Simulation summary

formula  space group  case  theory  remark  result
LiFeBr2I2  #5  (001) biaxial strain, ε = +1.5%  HSEsol  -  total magnetic moment per atom 0.0 Bohr magnetons per atom
Ti3SiC  Cmcm  -  SevenNet-l3i5 (machine-learned potential)  -  polycrystalline shear modulus in the Voigt-Reuss-Hill approximation 73.60 GPa; E_VRH 191.8 GPa; ν (Hill average) 0.303; longitudinal sound speed in the polycrystalline material 7.616 km/s; transverse acoustic velocity v_T in polycrystalline form 4.052 km/s; Θ_D (elastic) 564.6 K
TaS2  R-3m  +2% uniaxial strain along [0001]  LDA  -  N(E) within ~0.2 eV of E_F 0.536 states/eV per atom
LaInAl2O6  R32  -  r2SCAN  doubtful  directionally averaged hole effective mass (harmonic mean) 1.749 m_0
Zr5Ta  P-62m  on the lattice of Ti5Ta  HSE06  -  calculated band gap 0.0 eV
C4H21NO6  #11  -  r2SCAN+D4  doubtful  directionally averaged hole effective mass (harmonic mean) 4.878 m_0
Fe2AsTe  #194  -  r2SCAN  doubtful: it relaxed to a cell whose proportions differ from the given one's by over 8%  N(E) within ~0.2 eV of E_F 1.042 states/eV per atom; DOS spin polarization near E_F -60.54 %; maximum atom-resolved spin moment 3.141 Bohr magnetons
Ca2IrAlO6 (calcium iridium aluminum oxide)  #12  -  PBEsol  -  total magnetic moment per atom 0.1 Bohr magnetons per atom